## cubic ytterbium(II) oxide (YbO) in Fm-3m
r2SCAN meta-GGA results
E_form: -3.18 eV per atom

## monoclinic KPS4Sn in P2_1/c
r2SCAN meta-GGA results
E_form: -0.74 eV per atom